Calculated properties

Compound; Symmetry; Theory; Remark; Result; expt.
elemental silicon-I; -; DFT-LDA; -; "shear modulus (VRH average) 65.89 GPa; Young's modulus (Voigt–Reuss–Hill average) 161.1 GPa; C11 164.1 GPa; C12 63.11 GPa; C44 78.75 GPa; VRH Poisson's ratio 0.223"; shear modulus = 64.1 GPa, Young's modulus = 160 GPa (300 K, nominal value), C11 = 166 GPa (single crystal, 300 K), C12 = 63.9 GPa (diamond, 300 K), C44 = 79.6 GPa (cubic, single crystal, 298 K), Poisson's ratio = 0.28 (cubic)
Zr2Ti3MoN6; Cm; PET-OMat-S (machine-learned potential); -; "shear modulus (VRH average) 126.0 GPa; Young's modulus (Voigt–Reuss–Hill average) 323.7 GPa; max. Γ phonon freq. (computed cell) 624.4 cm⁻¹; VRH Poisson's ratio 0.285; longitudinal sound speed in the polycrystalline material 7.960 km s⁻¹; isotropic aggregate VS 4.366 km s⁻¹"; -
L10 PdAu; -; PET-MAD-S 1.6 (machine-learned potential); -; "shear modulus (VRH average) 37.85 GPa; Young's modulus (Voigt–Reuss–Hill average) 104.3 GPa; mixing energy relative to Pd and Au in the Fm-3m structure -78.77 meV/atom; VRH Poisson's ratio 0.377; longitudinal sound speed in the polycrystalline material 3.527 km s⁻¹; isotropic aggregate VS 1.566 km s⁻¹"; -
NaAlSSe; R3m; PET-OMAD-S (machine-learned potential); -; "shear modulus (VRH average) 32.92 GPa; Young's modulus (Voigt–Reuss–Hill average) 82.10 GPa; C11 118.4 GPa; C12 38.63 GPa; C13 23.82 GPa; C33 86.70 GPa"; -
Na2HgSI; P4/mmm, No. 123; WC; -; "shear modulus (VRH average) 9.21 GPa; Young's modulus (Voigt–Reuss–Hill average) 24.40 GPa"; -
Na2Ag3Cl5; C2/m; PET-OMAD-S (machine-learned potential); -; "shear modulus (VRH average) 11.94 GPa; Young's modulus (Voigt–Reuss–Hill average) 32.60 GPa"; -
Al4As2PSb; Pm, No. 6; PET-MAD-S 1.6 (machine-learned potential); -; "shear modulus (VRH average) 37.01 GPa; Young's modulus (Voigt–Reuss–Hill average) 93.22 GPa; max. Γ phonon freq. (computed cell) 397.3 cm⁻¹; ΔE_mix vs. Amm2 Al4As3Sb and Amm2 Al4P3Sb 1.871 meV/atom; VRH Poisson's ratio 0.259; estimated Vickers hardness (empirical correlation) 5.589 GPa"; -
Zr2TiNiSi4; Pm, No. 6; PET-OMat-S (machine-learned potential); -; "shear modulus (VRH average) 62.62 GPa; Young's modulus (Voigt–Reuss–Hill average) 162.2 GPa; VRH Poisson's ratio 0.295"; -
CdHgTe2; P-4m2, No. 115; DFT (PBEsol); doubtful; "shear modulus (VRH average) 11.62 GPa; Young's modulus (Voigt–Reuss–Hill average) 31.89 GPa; VRH Poisson's ratio 0.372; longitudinal sound speed in the polycrystalline material 2.887 km s⁻¹; isotropic aggregate VS 1.302 km s⁻¹; Debye temperature from elastic constants 134.4 K"; -
Zn4TeSe3; P-43m, No. 215; PET-OMAD-S+D3(BJ) (machine-learned potential); -; "shear modulus (VRH average) 26.17 GPa; Young's modulus (Voigt–Reuss–Hill average) 69.08 GPa; max. Γ phonon freq. (computed cell) 217.7 cm⁻¹; ΔE_mix vs. F-43m ZnSe and F-43m ZnTe 16.91 meV/atom"; -
InGa2As3; Cm, No. 8; SevenNet-0+D3(BJ) (machine-learned potential); -; "shear modulus (VRH average) 21.79 GPa; Young's modulus (Voigt–Reuss–Hill average) 58.14 GPa"; -
MgZn5O6; Cm, No. 8; SevenNet-l3i5 (machine-learned potential); -; "shear modulus (VRH average) 40.29 GPa; Young's modulus (Voigt–Reuss–Hill average) 109.3 GPa; VRH Poisson's ratio 0.357"; -
Hf2Ti2VN5; Imm2; SevenNet-l3i5 (machine-learned potential); -; "shear modulus (VRH average) 109.8 GPa; Young's modulus (Voigt–Reuss–Hill average) 289.1 GPa; max. Γ phonon freq. (computed cell) 568.6 cm⁻¹; VRH Poisson's ratio 0.316; longitudinal sound speed in the polycrystalline material 6.670 km s⁻¹; isotropic aggregate VS 3.457 km s⁻¹"; -
PbSbAsO6; P312; DFT (r2SCAN); -; "shear modulus (VRH average) 53.67 GPa; Young's modulus (Voigt–Reuss–Hill average) 140.0 GPa; max. Γ phonon freq. (computed cell) 700.8 cm⁻¹; ΔE_mix vs. P-31m PbSb2O6 and P-31m PbAs2O6 15.01 meV/atom; VRH Poisson's ratio 0.304; longitudinal sound speed in the polycrystalline material 5.326 km s⁻¹"; -
FeRu3; P6_3/mmc, No. 194; PET-OMat-S (machine-learned potential); -; "shear modulus (VRH average) 160.5 GPa; Young's modulus (Voigt–Reuss–Hill average) 400.2 GPa; C11 468.8 GPa; C12 136.9 GPa; C13 153.0 GPa; C33 552.2 GPa"; -
Ge13Si; R3m, No. 160; GFN1-xTB (tight binding); -; "shear modulus (VRH average) 34.24 GPa; Young's modulus (Voigt–Reuss–Hill average) 88.25 GPa; C11 118.7 GPa; C12 47.68 GPa; C13 42.50 GPa"; -
Y2Hf2Zr3Ti; Fmm2, No. 42; PET-OMat-S (machine-learned potential); -; "shear modulus (VRH average) 42.46 GPa; Young's modulus (Voigt–Reuss–Hill average) 106.7 GPa; max. Γ phonon freq. (computed cell) 192.6 cm⁻¹; ΔE_mix vs. Pmm2 YHfZr2 and Pmm2 YHfTi2 11.29 meV/atom"; -
cubic antiperovskite Sr3PbO; -; DFT (PBEsol); doubtful; "shear modulus (VRH average) 35.04 GPa; Young's modulus (Voigt–Reuss–Hill average) 84.09 GPa; C11 85.00 GPa; C12 27.60 GPa; C44 40.03 GPa; VRH Poisson's ratio 0.200"; -
Co2PdNiGe4; Pm, No. 6; PET-OMat-S (machine-learned potential); -; "shear modulus (VRH average) 53.79 GPa; Young's modulus (Voigt–Reuss–Hill average) 143.1 GPa; VRH Poisson's ratio 0.330"; -
Ga2ScN3; Cm, No. 8; r²SCAN+D3(BJ); -; "shear modulus (VRH average) 73.53 GPa; Young's modulus (Voigt–Reuss–Hill average) 193.6 GPa; max. Γ phonon freq. (computed cell) 724.4 cm⁻¹; VRH Poisson's ratio 0.317; longitudinal sound speed in the polycrystalline material 7.316 km s⁻¹; isotropic aggregate VS 3.790 km s⁻¹"; -
In2AsO5; P-1, No. 2; MACE-MPA-0 (machine-learned potential); -; "shear modulus (VRH average) 40.54 GPa; Young's modulus (Voigt–Reuss–Hill average) 104.3 GPa; max. Γ phonon freq. (computed cell) 782.8 cm⁻¹; VRH Poisson's ratio 0.287; longitudinal sound speed in the polycrystalline material 4.865 km s⁻¹; isotropic aggregate VS 2.659 km s⁻¹"; -
Sn3PbSeS3; P4/mmm, No. 123; PET-MAD-S 1.6 (machine-learned potential); -; "shear modulus (VRH average) 27.69 GPa; Young's modulus (Voigt–Reuss–Hill average) 70.85 GPa; max. Γ phonon freq. (computed cell) 120.6 cm⁻¹; VRH Poisson's ratio 0.280; longitudinal sound speed in the polycrystalline material 3.917 km s⁻¹; isotropic aggregate VS 2.167 km s⁻¹"; -
ZrTaMoWSi8; P2, No. 3; PET-OMAD-S (machine-learned potential); -; "shear modulus (VRH average) 111.9 GPa; Young's modulus (Voigt–Reuss–Hill average) 276.4 GPa; max. Γ phonon freq. (computed cell) 427.3 cm⁻¹; ΔE_mix vs. C222 ZrTaW2Si8 and C222 ZrTaMo2Si8 -0.278 meV/atom"; -
Ge4SSe3; Pm, No. 6; rev-vdW-DF2; -; "shear modulus (VRH average) 19.66 GPa; Young's modulus (Voigt–Reuss–Hill average) 48.11 GPa; VRH Poisson's ratio 0.224"; -
Sr2Ir3O8; R-3m, No. 166; SevenNet-0 (machine-learned potential); -; "shear modulus (VRH average) 29.19 GPa; Young's modulus (Voigt–Reuss–Hill average) 80.44 GPa; C11 190.4 GPa; C12 121.6 GPa; C13 75.39 GPa; C33 119.2 GPa"; -
NaLiTa2O6; R3, No. 146; DFT (PBEsol); -; "shear modulus (VRH average) 81.77 GPa; Young's modulus (Voigt–Reuss–Hill average) 200.2 GPa; max. Γ phonon freq. (computed cell) 926.3 cm⁻¹; ΔE_mix vs. R3c LiTaO3 and R3c NaTaO3 18.6 meV/atom; VRH Poisson's ratio 0.224; longitudinal sound speed in the polycrystalline material 5.673 km s⁻¹"; -
WMoN2; P3m1; PET-OMAD-S (machine-learned potential); -; "shear modulus (VRH average) 63.59 GPa; Young's modulus (Voigt–Reuss–Hill average) 177.0 GPa; C11 303.0 GPa; C12 198.2 GPa; C13 256.2 GPa; C33 618.6 GPa"; -
Sr4AlIn3Sn4; P3m1, No. 156; PET-MAD-S 1.6 (machine-learned potential); -; "shear modulus (VRH average) 23.40 GPa; Young's modulus (Voigt–Reuss–Hill average) 58.07 GPa; max. Γ phonon freq. (computed cell) 252.2 cm⁻¹; ΔE_mix vs. P63/mmc SrInSn and P63/mmc SrAlSn 6.531 meV/atom; VRH Poisson's ratio 0.241; longitudinal sound speed in the polycrystalline material 3.578 km s⁻¹"; -
TaNb2P3; Cc, No. 9; PET-OMAD-S (machine-learned potential); -; "shear modulus (VRH average) 98.47 GPa; Young's modulus (Voigt–Reuss–Hill average) 250.9 GPa"; -
TiSn2Si3O12; P2, No. 3; SevenNet-0+D3(BJ) (machine-learned potential); -; "shear modulus (VRH average) 15.64 GPa; Young's modulus (Voigt–Reuss–Hill average) 38.22 GPa; max. Γ phonon freq. (computed cell) 1024 cm⁻¹; ΔE_mix vs. P2 TiSiO4 and P2 SnSiO4 -6.787 meV/atom; VRH Poisson's ratio 0.222; longitudinal sound speed in the polycrystalline material 3.569 km s⁻¹"; -
Si7CGe6; Cm; MACE-MPA-0 (machine-learned potential); -; "shear modulus (VRH average) 36.62 GPa; Young's modulus (Voigt–Reuss–Hill average) 93.93 GPa; VRH Poisson's ratio 0.282; estimated Vickers hardness (empirical correlation) 5.530 GPa"; -
CdZnO2; P-4m2; MACE-MPA-0 (machine-learned potential); -; "shear modulus (VRH average) 26.70 GPa; Young's modulus (Voigt–Reuss–Hill average) 74.04 GPa; C11 163.1 GPa; C12 63.43 GPa; C13 99.61 GPa; C33 128.0 GPa"; -